First-principles data

Task: estimate the r2SCAN result for Al substituting for Si (site 3 of 3) in Ti3Ta2Si3 (Ama2) (1 in 12).
Answer: DOS within ~0.4 eV of EF 0.685 states/eV per atom

Task: estimate the r2SCAN result for InN (10-10) (6.2 Å film).
Answer: average nearest-neighbor distance 2.072 angstrom, separation of the film's two opposite outermost atomic planes 4.125 angstrom and shortest nearest-neighbor distance 2.049 angstrom

Task: estimate the PBEsol result for SrCaN (P2/m).
Answer: calculated band-gap energy 0.00 eV

Q: What does r2SCAN give for a neutral Ta vacancy (6-fold site) in TaMoN2 (P3) (36-atom cell)?
A: The DOS within ~0.4 eV of EF is 0.359 states/eV per atom.